[LAK on r2SCAN geometries] In-Ga-Zn oxide (amorphous, 2:2:1 metal atomic ratio), In atom (bonded to 6 O at 2.12 to 2.33 Å), non-defective cell, melt-quench realization 2 (remark: such values missed their lab check, which had only other elements; a learned potential made the glass; the sign means little, as η is near 1): C_Q (e²qQ/h) of ¹¹⁵In = -133 MHz
[LAK on r2SCAN geometries] non-crystalline InGaZnO4 formed by cooling at 3 kelvin per picosecond, In atom (with a share of the trapped electrons; neighbours O at 2.10, 2.25, 2.42 and 2.45 Å; nearest metal Ga at 2.66 Å; 3.48 Å from the defect) at interstitial H (charge -1; as a hydroxyl; nearest metals Ga at 2.4 Å, Zn at 2.5 Å, Zn at 2.9 Å, Zn at 2.9 Å and Ga at 3.1 Å) (remark: such values missed their lab check, which had only other elements; a learned potential made the glass; metals trap two of the electrons, and in HSE06 such forms are almost never as stable as charge +1): C_Q (e²qQ/h) of ¹¹⁵In = -355 MHz, EFG asymmetry parameter η = 0.71
[r2SCAN with semicore states] In-Ga-Zn oxide (amorphous, 10:1:1 metal atomic ratio), In atom (bonded to 6 O at 2.17 to 2.25 Å), non-defective cell, melt-quench realization 4 (remark: such values missed their lab check, which had only other elements; a learned potential made the glass): C_Q (e²qQ/h) of ¹¹⁵In = 181 MHz
[LAK on r2SCAN geometries] In-Ga-Zn oxide (amorphous, 5:1:6 metal atomic ratio), In atom (bonded to 5 O at 2.09 to 2.20 Å), non-defective cell, melt-quench realization 1 (remark: such values missed their lab check, which had only other elements; a learned potential made the glass): C_Q (e²qQ/h) of ¹¹⁵In = 364 MHz
[HSE06 on r2SCAN geometries] amorphous In-Ga-Zn oxide (In:Ga:Zn = 4:2:3), In atom (bonded to 5 O; 3.60 Å from the defect) at interstitial H (charge +1; as a hydroxyl; nearest metals Zn at 2.4 Å, Zn at 2.5 Å, Zn at 2.6 Å, In at 2.8 Å and In at 3.6 Å) (remark: such values missed their lab check, which had only other elements; a learned potential made the glass; includes a lasting rearrangement of the glass): C_Q (e²qQ/h) of ¹¹⁵In = -302 MHz
[r²SCAN] In-Ga-Zn oxide (amorphous, 1:2:1 metal atomic ratio), In atom (bonded to 5 O at 2.07 to 2.24 Å), non-defective cell, melt-quench realization 2 (remark: such values missed their lab check, which had only other elements; a learned potential made the glass): C_Q (e²qQ/h) of ¹¹⁵In = 286 MHz, EFG asymmetry parameter η = 0.41
[HSE06 on r2SCAN geometries] In-Ga-Zn oxide (amorphous, 2:1:1 metal atomic ratio), In atom (bonded to 5 O; 3.93 Å from the defect) at an O vacancy (charge 0; the missing O was bonded to 1 In, 1 Ga and 1 Zn; nearest metals Ga at 1.5 Å, In at 1.9 Å, Zn at 2.5 Å, Ga at 3.4 Å and Zn at 3.5 Å) (remark: such values missed their lab check, which had only other elements; a learned potential made the glass): C_Q (e²qQ/h) of ¹¹⁵In = -360 MHz
[r²SCAN] In-Ga-Zn oxide (amorphous, 3:1:1 metal atomic ratio), In atom (bonded to 5 O at 2.05 to 2.27 Å), non-defective cell, melt-quench realization 1 (remark: such values missed their lab check, which had only other elements; a learned potential made the glass): C_Q (e²qQ/h) of ¹¹⁵In = 330 MHz, EFG asymmetry parameter η = 0.29
[r²SCAN] In-Ga-Zn oxide (amorphous, 3:2:1 metal atomic ratio), In atom (bonded to 6 O; 3.74 Å from the defect) at an O vacancy holding two H (charge 0; as two H on metals; the missing O was bonded to 2 In, 1 Ga and 1 Zn; nearest metals Zn at 1.9 Å, Ga at 2.1 Å, In at 2.5 Å, In at 3.1 Å and In at 3.6 Å) (remark: such values missed their lab check, which had only other elements; a learned potential made the glass): C_Q (e²qQ/h) of ¹¹⁵In = 131 MHz, EFG asymmetry parameter η = 0.78
[HSE06 on r2SCAN geometries] amorphous In-Zn oxide (In:Zn = 1:3), In atom (bonded to 5 O and 1 H; to 5 O without the defect; 1.89 Å from the defect) at an O vacancy holding one H (charge -1; as H on metal; the missing O was bonded to 2 In and 2 Zn; nearest metals Zn at 1.8 Å, In at 2.0 Å, In at 2.3 Å, Zn at 2.4 Å and Zn at 3.3 Å) (remark: such values missed their lab check, which had only other elements; a learned potential made the glass; it may ionize in a larger cell; metals trap two of the electrons, and in HSE06 such forms are almost never as stable as charge +1): C_Q (e²qQ/h) of ¹¹⁵In = 158 MHz
[LAK on r2SCAN geometries] amorphous oxide of In and Zn in the atomic ratio 1:1, In atom (bonded to 5 O; 2.73 Å from the defect) at an O vacancy holding two H (charge +2; as one H on metal and a hydroxyl; the missing O was bonded to 3 In and 1 Zn; nearest metals Zn at 1.9 Å, In at 2.2 Å, In at 2.2 Å, In at 2.7 Å and Zn at 3.3 Å) (remark: such values missed their lab check, which had only other elements; a learned potential made the glass; the structure isn't a minimum in HSE06): C_Q (e²qQ/h) of ¹¹⁵In = -258 MHz
[HSE06 on r2SCAN geometries] In-Ga-Zn oxide (amorphous, 2:1:3 metal atomic ratio), In atom (bonded to 5 O; to 6 O without the defect; 2.59 Å from the defect) at an O vacancy holding one H (charge -1; as H on metal; the missing O was bonded to 2 In and 2 Zn; nearest metals Zn at 1.9 Å, In at 1.9 Å, Zn at 2.3 Å, In at 2.6 Å and Zn at 3.7 Å) (remark: such values missed their lab check, which had only other elements; a learned potential made the glass; it may ionize in a larger cell; metals trap two of the electrons, and in HSE06 such forms are almost never as stable as charge +1): C_Q (e²qQ/h) of ¹¹⁵In = -216 MHz
[HSE06 on r2SCAN geometries] In-Ga-Zn oxide (amorphous, 2:1:2 metal atomic ratio), In atom (bonded to 5 O; to 6 O without the defect; 2.42 Å from the defect) at an O vacancy (charge +2; the missing O was bonded to 2 In and 1 Zn; nearest metals In at 2.1 Å, In at 2.4 Å, Zn at 2.7 Å, Ga at 3.1 Å and Zn at 3.4 Å) (remark: such values missed their lab check, which had only other elements; a learned potential made the glass): C_Q (e²qQ/h) of ¹¹⁵In = -270 MHz
[r²SCAN] amorphous oxide of In and Ga in the atomic ratio 2:1, In atom (bonded to 6 O at 2.12 to 2.45 Å), non-defective cell, melt-quench realization 1 (remark: such values missed their lab check, which had only other elements; a learned potential made the glass): C_Q (e²qQ/h) of ¹¹⁵In = 253 MHz, EFG asymmetry parameter η = 0.29
[HSE06 on r2SCAN geometries] amorphous In2O3, In atom (bonded to 5 O; 3.67 Å from the defect) at interstitial H (charge -1; as a hydroxyl; nearest metals In at 2.9 Å, In at 2.9 Å, In at 2.9 Å, In at 3.0 Å and In at 3.0 Å) (remark: such values missed their lab check, which had only other elements; a learned potential made the glass; it may ionize in a larger cell; metals trap two of the electrons, and in HSE06 such forms are almost never as stable as charge +1; includes a lasting rearrangement of the glass): C_Q (e²qQ/h) of ¹¹⁵In = 125 MHz
[r²SCAN] In-Ga-Zn oxide (amorphous, 4:1:1 metal atomic ratio), In atom (bonded to 5 O and 1 H; to 6 O without the defect; 2.00 Å from the defect) at an O vacancy holding two H (charge 0; as two H on metals; the missing O was bonded to 3 In and 1 Zn; nearest metals In at 2.1 Å, In at 2.1 Å, In at 2.1 Å, In at 3.3 Å and In at 3.8 Å) (remark: such values missed their lab check, which had only other elements; a learned potential made the glass; includes a lasting rearrangement of the glass): C_Q (e²qQ/h) of ¹¹⁵In = -116 MHz, EFG asymmetry parameter η = 0.62
[r²SCAN] amorphous oxide of In and Ga in the atomic ratio 3:1, In atom (bonded to 6 O; 2.72 Å from the defect) at an O vacancy holding one H (charge -1; as H on metal; the missing O was bonded to 3 In and 1 Ga; nearest metals In at 2.1 Å, Ga at 2.2 Å, In at 2.5 Å, In at 2.7 Å and In at 3.7 Å) (remark: such values missed their lab check, which had only other elements; a learned potential made the glass; it may ionize in a larger cell; metals trap two of the electrons, and in HSE06 such forms are almost never as stable as charge +1): C_Q (e²qQ/h) of ¹¹⁵In = 297 MHz, EFG asymmetry parameter η = 0.68
[LAK on r2SCAN geometries] amorphous oxide of In and Zn in the atomic ratio 5:1, In atom (bonded to 6 O; 2.54 Å from the defect) (the lower in coupling of 2 such) at interstitial H (charge +1; as a hydroxyl; nearest metals Zn at 2.2 Å, In at 2.5 Å, In at 2.5 Å, Zn at 2.7 Å and In at 2.8 Å) (remark: such values missed their lab check, which had only other elements; a learned potential made the glass; the sign means little, as η is near 1): C_Q (e²qQ/h) of ¹¹⁵In = 117 MHz
[LAK on r2SCAN geometries] amorphous In-Zn oxide (In:Zn = 1:2), In atom (bonded to 6 O; 3.40 Å from the defect) at an O vacancy holding two H (charge 0; as two H on metals; the missing O was bonded to 4 In; nearest metals In at 2.3 Å, In at 2.6 Å, In at 2.6 Å, In at 2.8 Å and Zn at 3.0 Å) (remark: such values missed their lab check, which had only other elements; a learned potential made the glass): C_Q (e²qQ/h) of ¹¹⁵In = 286 MHz
[HSE06 on r2SCAN geometries] In-Ga-Zn oxide (amorphous, 3:1:2 metal atomic ratio), In atom (bonded to 6 O; 3.08 Å from the defect) at interstitial H (charge -1; as H on metal; nearest metals In at 1.8 Å, Ga at 2.2 Å, Zn at 2.3 Å, In at 3.1 Å and In at 3.3 Å) (remark: such values missed their lab check, which had only other elements; a learned potential made the glass; usually not the lowest form at this charge; the sign means little, as η is near 1): C_Q (e²qQ/h) of ¹¹⁵In = 319 MHz
[LAK on r2SCAN geometries] amorphous oxide of In and Zn in the atomic ratio 2:1, In atom (bonded to 4 O and 1 H; to 6 O without the defect; 2.02 Å from the defect) at an O vacancy holding one H (charge -1; as H on metal; the missing O was bonded to 3 In; nearest metals In at 2.0 Å, In at 2.0 Å, In at 2.2 Å, In at 3.3 Å and In at 3.8 Å) (remark: such values missed their lab check, which had only other elements; a learned potential made the glass; the structure isn't a minimum in HSE06; it may ionize in a larger cell; metals trap two of the electrons, and in HSE06 such forms are almost never as stable as charge +1; includes a lasting rearrangement of the glass): C_Q (e²qQ/h) of ¹¹⁵In = -154 MHz
[HSE06 on r2SCAN geometries] amorphous oxide of In and Ga in the atomic ratio 1:1, In atom (with a share of the trapped electrons; neighbours O at 2.09, 2.13, 2.19 and 2.26 Å; nearest metal Ga at 3.01 Å; 1.82 Å from the defect) at an O vacancy (charge 0; the missing O was bonded to 3 In and 1 Ga; nearest metals Ga at 1.8 Å, In at 1.8 Å, In at 2.2 Å, In at 2.5 Å and Ga at 3.3 Å) (remark: such values missed their lab check, which had only other elements; a learned potential made the glass): C_Q (e²qQ/h) of ¹¹⁵In = 172 MHz, EFG asymmetry parameter η = 0.39